Simulation summary

Crystal & Symmetry & Theory & Density [g/cc] & experiment \\
\hline
CuSeF & P2/m & r2SCAN & 5.78 & - \\
LaIrF$_{6}$ & P$\bar{3}$1c & r2SCAN & 5.85 & - \\
Ba$_{3}$Cu$_{2}$Al$_{2}$F$_{16}$ & P2$_{1}$ & r2SCAN & 4.82 & - \\
Sc$_{3}$Fe$_{4}$Ge$_{2}$Si$_{2}$ & Immm & r2SCAN & 5.52 & - \\
Ba(BF4)3 & P63/m & r2SCAN & 2.69 & - \\
In$_{10}$SnS$_{14}$ & Pm & r2SCAN & 4.78 & In5Sn0.5S7 (alloy, monoclinic): density = 4.88 g/cm³ (X-ray) \\
NaNiZr$_{2}$F$_{11}$ & C2/m & r2SCAN+U & 3.72 & - \\
Ba$_{2}$Pt$_{4}$GaSb$_{3}$ & P$\bar{4}$m2 & r2SCAN & 10.5 & - \\